PBEsol gives zirconium substituting for hafnium (Zr_{Hf}) in monoclinic ordered HfTa1.5Nb1.5C4 (C2/m) (1 in every 4 substituted) a substitutional energy of 0.14 eV.
HSE06 gives chlorine substituting for boron (Cl_{B}) in AlB2-type scandium diboride (1 in every 16 substituted) a substitutional energy of 3.47 eV.
HSE06 gives boron substituting for nitrogen (B_{N}) (next to 2 Ti and 4 Zr) in monoclinic HfZr4TiN6 (Pm) (1 in every 12 substituted) a substitutional energy of 1.93 eV.
PBEsol predicts that B substituting for Si in Ag2ZnSiTe4 (I-42m) (1 in 5) (remark: doubtful) has a substitutional energy of 1.09 eV.
r2SCAN gives tin substituting for antimony (Sn_{Sb}) in triclinic Cs2Ba3Cu2Sb2S10 (P-1) (1 in every 4 substituted) a substitutional energy of 0.29 eV.
PET-OMat-S (machine-learned potential) predicts that selenium substituting for arsenic (Se_{As}) (4-fold site) in monoclinic CdAs4 (P21/c) (1 in every 24 substituted) has a substitutional energy of 0.02 eV.
BEEF-vdW predicts that Sn substituting for Si in La2Fe2GeSi (P4mm) (1 in 4) (remark: doubtful: it includes the strain energy of another functional's geometry) has a substitutional energy of 1.00 eV.
PBEsol gives rhodium substituting for tungsten (Rh_{W}) in C40 tungsten silicide (1 in every 9 substituted) a substitutional energy of 0.92 eV.
PBEsol gives phosphorus substituting for nitrogen (P_{N}) in rhombohedral Mo3N2 (R-3m) (1 in every 14 substituted) a substitutional energy of 1.83 eV.
SevenNet-l3i5 (machine-learned potential) predicts that selenium substituting for oxygen (Se_{O}) (next to 4 Ta) in trigonal Mg3Ta6O11 (P-3m1) (1 in every 22 substituted) has a substitutional energy of 5.49 eV.
r2SCAN predicts that strontium substituting for scandium (Sr_{Sc}) in tetragonal ordered Sc0.2Al0.8N (I-4m2) (1 in every 5 substituted) has a substitutional energy of 5.42 eV.
r²SCAN+D3(BJ)-ATM predicts that aluminum substituting for carbon (Al_{C}) (site 1 of 3) in hexagonal disilver carbonate (P-6) (1 in every 6 substituted) (remark: doubtful: it includes the strain energy of another functional's geometry) has a substitutional energy of -1.50 eV.
r²SCAN+SOC predicts that germanium substituting for indium (Ge_{In}) (site 2 of 2) in tetragonal Pd12AuIn3 (P4/mmm) (1 in every 6 substituted) (remark: doubtful: it includes the strain energy of another functional's geometry) has a substitutional energy of 0.65 eV.
r2SCAN gives zinc substituting for copper (Zn_{Cu}) in tetragonal SrAuCuSi2 (I-4m2) (1 in every 5 substituted) a substitutional energy of -0.08 eV.
SevenNet-0 (machine-learned potential) predicts that scandium substituting for titanium (Sc_{Ti}) in rhombohedral TiW6 (R-3m) (1 in every 4 substituted) has a substitutional energy of 0.93 eV.
r2SCAN predicts that bismuth substituting for antimony (Bi_{Sb}) (4-fold site) in tetragonal ordered SrPd2P0.5Sb1.5 (P-4m2) (1 in every 12 substituted) has a substitutional energy of 0.59 eV.